Calculated properties

crystal & space group & system & method & remark & result \\
\hline
PAt$_{3}$ & R-3 & - & HSE06+D3(BJ) & without LO-TO splitting & highest zone-center phonon frequency 284 cm-1 \\
FeCo3Si2 & Cm & Cm order with 38% unlike pairs & PET-OMat-S (machine-learned potential) & - & bulk modulus 200 GPa \\